{"compound": "aqueous Si(NH2)3-OSiH3 + H3PO4 + H3O⁺ reaction (Si–O cleavage, silicon oxynitride cluster model)", "system": "extra explicit H2O: 3, etchant: 1 mol/L, preassociated, mechanism: associative", "method": "LC-ωPBE-D3(BJ)/SMD//B3LYP-D4", "remark": "this method missed its lab check", "G_rel of the 3rd intermediate (adduct, T = 25 °C, zero at isolated reactants) [kJ mol⁻¹]": -150.1, "G_TS4 − ΣG(isolated reactants) at 25 °C (cleavage of the Si–O bond and transfer of H) [kJ mol⁻¹]": -74.2, "free energy of the product complex with respect to the isolated reactants at 25 °C [kJ mol⁻¹]": -94.9}
{"compound": "B4 zinc monoxide", "system": "carbon incorporated on the oxygen sublattice, total magnetization (μB): 0 for q = +6, 1 for q = +5, metastable minimum for q = +6", "method": "DFT-HSE06", "remark": "one charge is never the lowest (negative U); an unsure charge correction; such values missed their lab check", "Franck–Condon shift dFC in charge state +6, from the geometry of charge state +5 [eV]": 1.57}
{"compound": "alpha-quartz silicon(IV) oxide", "space_group": "P3_221, trigonal", "system": "zirconium incorporated on the silicon sublattice adjacent to germanium incorporated on the silicon sublattice, charge -1, spin 1/2, about C1 symmetry, nucleus: Si with 4 O at 1.59 to 1.64 Å, 3.08 Å from the atom with the most spin", "method": "PBEsol on HSE06 geometries", "remark": "a lower, rearranged state exists", "N↑ − N↓ in the atom's Voronoi cell [electrons]": 0.010}
{"compound": "hydrolysis of the B-O bond in B(OH)2-OSi(OH)3 (a borosilicate glass cluster model) by water in aqueous solution", "system": "no extra explicit waters, [etchant] = 1 mol/L, direct path with no adduct formed", "method": "r2SCAN-D4/SMD//B3LYP-D4", "remark": "this method missed its lab check", "free energy of activation ΔG_act (25 °C, max. rise from reactants or any prior minimum) [kJ mol⁻¹]": 133.4, "log10 of the Eyring rate constant per bond (s⁻¹) in pure water at 25 °C": -10.6}
{"compound": "a 3-atom Fe cluster on bare NiAl(110)", "system": "lowest flat-lying form", "method": "r2SCAN+rVV10", "shortest Fe-Fe distance in the cluster [Å]": 2.41, "closest contact with a surface Ni atom [Å]": 2.32, "sum of the Bader charges of the cluster atoms [e]": -0.17, "ms of the cluster (Hirshfeld, net) [μ_B]": 9.7, "E_adh (vs. isolated cluster at its as-adsorbed geometry, positive if bound) [eV]": 7.15}
{"compound": "CH3CH(CH3)OH* → CH3CH(CH2)OH* + H* on Rh(111) precovered with 6.0 Cl/nm²", "system": "slab cell with a surface area of 1.01 nm²", "method": "harmonic transition-state theory on RPBE//rev-vdW-DF2", "remark": "any barrier to entering the layer is left out; may be too fast, as any rise to the separated fragments isn't counted", "log10 of the reactive uptake coefficient at 300 °C, excluding site blocking by the layer": -16.3}
{"compound": "o-Hf0.5Zr0.5O2(100)/a-SiO2 heterostructure", "system": "added N atom (bonded to 1 O at 1.49 Å, 1 Zr at 2.02 Å and 1 Hf at 2.14 Å; 0.6 Å into the orthorhombic Hf0.5Zr0.5O2 from the interface) at an O vacancy with added N (charge +1; 0.6 Å into the orthorhombic Hf0.5Zr0.5O2 from the interface) in a stack", "method": "PBEsol ΔSCF on HSE06 geometries", "remark": "atoms' shifts narrowly missed their lab check; one small model of the interface; the alloy is an ordered stand-in; includes a wider rearrangement of the stack", "core-level N 1s binding energy (from the valence band maximum of orthorhombic Hf0.5Zr0.5O2, calibrated to one measured line) [eV]": 396.00}
{"compound": "N on O's site in a stack of monoclinic HfO2(010) between TiN(001) electrodes with 3.7 more O per nm²", "system": "7.3 Å from the electrode's outer plane at interface 1, in the monoclinic HfO2, at a site bonded to 3 Hf, 9.4×10¹³ per cm²", "method": "DFT-r2SCAN", "remark": "one site in one model; not checked against measurements", "formation energy with EF at the electrode Fermi level, relative to N2 and O2 molecules [eV]": 4.05}
{"compound": "β-Si3N4(0001) with 6.0 NH2 and 6.0 NH per nm²", "system": "etch step (*N)2(*NH)Ge(NH2) + HCl(g) → (*N)2(*NH)GeCl + NH3(g) (HCl replacing NH2; Ge in place of the reacting Si atom), 1.50 nm² cell", "method": "HSE06-D3(BJ)//r2SCAN+rVV10", "remark": "r2SCAN+rVV10 missed its lab check on barriers; a higher saddle may lie on the way; the saddle covers only a later part of the step", "energy of the transition state with respect to the infinitely separated reactants [eV]": 0.29}
{"compound": "clean Si(001)-2×1", "system": "band of the bend of GeH bonded to Ge and two Si (2 modes per cell) at the reacting site after the step Ge2H6(g) → Ge2H5* + H* (at the two atoms of one dimer (bare Ge and bare Ge)), 2.4 nm² cell", "method": "r2SCAN+rVV10", "remark": "the product may have lower forms", "harmonic wavenumber of the lowest mode in the band [1/cm]": 551, "harmonic wave number of the uppermost mode in the band [1/cm]": 569}
{"compound": "bare m-HfO2(001) surface", "system": "surface O atom (bonded to H and 2 Hf; level with the adsorbate-free surface's top heavy atom) beside reacted hexafluoroacetylacetone (enol) (split into C5HF6O2 (on Hf and O) and H (on O)), adsorbed at a surface density of 0.95 × 10¹⁴ per cm²", "method": "HSE06 ΔSCF on r2SCAN+rVV10 geometries", "remark": "its lab check passed, but had no case like this; the surface is metastable, as it has a lower form; other products may be lower", "BE(O 1s) relative to E_vac of the surface prior to adsorption (single-line experimental calibration) [eV]": 537.64, "O 1s chemical shift referenced to the substrate's own O 1s line [eV]": 1.60}
{"compound": "monoclinic P21/c HfO2 co-doped with Mg (3.12%) and Mo (3.12%) on the cation sublattice", "system": "zero stress, one Hf30MgMoO64 special quasirandom structure (SQS)", "method": "DFT-HSE06", "remark": "not checked against measurements", "average ion-clamped dielectric constant ε∞": 4.33}